Computed values

Compound & Case & Theory & Remark & Result \\
\hline
amorphous mixed oxide of indium, gallium and zinc in the atomic proportions 10:1:1 & O atom (bonded to 3 In; 1.71 Å from the defect) at interstitial H (charge -1; as a hydroxyl; nearest metals Ga at 2.5 Å, In at 2.7 Å, In at 2.9 Å, In at 2.9 Å and In at 2.9 Å) & r²SCAN & such values missed their lab check; a learned potential made the glass; metals trap two of the electrons, and in HSE06 such forms are almost never as stable as charge +1 & C_Q (e²qQ/h) of ¹⁷O -3.95 MHz; electric-field-gradient (EFG) asymmetry η 0.59 \\
amorphous Ga-Zn oxide (Ga:Zn = 1:2) & O atom (bonded to 2 Ga and 2 Zn; 3.91 Å from the defect) at an O vacancy (charge +2; the missing O was bonded to 1 Ga and 2 Zn; nearest metals Zn at 1.8 Å, Ga at 1.9 Å, Zn at 2.2 Å, Ga at 3.1 Å and Zn at 3.4 Å) & LAK on r²SCAN geometries & such values missed their lab check; a learned potential made the glass; includes a lasting rearrangement of the glass & C_Q (e²qQ/h) of ¹⁷O -2.60 MHz \\